According to r2SCAN, Ti substituting for Ru at the metastable form of the coincidence interface of RuAl(110) with O-terminated α-quartz SiO2(0001) (substituting at the Ru site of greatest compression, areal density one solute per 1.26 nm², 10:6 cell matching, rotation angle 0°, SiO2 in-plane strains of 1.1% and -1%) (remark: not checked against measurements; an idealized interface, with no sites tried inside the SiO2; the partner has distorted; the clean interface may be only metastable; the host has moments that may be an artifact; the interface was relaxed in a higher electronic state) has a segregation energy from a substitutional site in bulk RuAl (negative if bound) of -0.26 eV.

According to r2SCAN, Si substituting for Ru at the Σ5 (210)[001] symmetric tilt grain boundary in RuAl with the CsCl structure (replacing ruthenium 2.8 Å from the grain-boundary plane, one solute atom for every 1.19 nm²) (remark: not checked against measurements) has a segregation energy from a substitutional site in bulk RuAl (negative if bound) of -0.58 eV.

At the r2SCAN level, ruthenium on Al sites in the RuAl(110) / Ti-terminated TiN(111) coincidence interface (antisite areal density 1/1.64 nm⁻², 13:21 coincidence-site supercell, twisted by 11.3°, with 1.7% and -1.2% strain on TiN) (remark: not checked against measurements; an idealized interface, with no sites tried inside the TiN) shows a segregation energy from a substitutional site in bulk RuAl (negative if bound) (most stable site) of -0.48 eV.

At the r2SCAN level, copper on Ru sites in the RuAl(110) / Si-terminated 3C-SiC(111) coincidence interface (most open Ru site substituted (one solute per 1.64 nm²), 13:20 commensurate cells, misorientation 16.1°, SiC strains 0.8% and -1.3%) (remark: not checked against measurements; an idealized interface, with no sites tried inside the SiC; the host has moments that may be an artifact) shows a segregation energy from a substitutional site in bulk RuAl (negative if bound) of 0.64 eV.